DFT results

DFT (r2SCAN) predicts that Ag₂N₁₁H₃ (P2₁/c, no. 14) has a dE_g/dP of -106 meV/GPa, a computed dE_g/d ln V of 2.07 eV, a computed a_V (lowest direct gap) of 1.84 eV and a hydrostatic bulk modulus of 19.5 GPa.
DFT (r2SCAN) gives CdAs2O6 (P-31m) a dE_g/dP of 45.1 meV/GPa, a computed dE_g/d ln V of -6.32 eV, a computed a_V (lowest direct gap) of -8.09 eV and a hydrostatic bulk modulus of 140 GPa.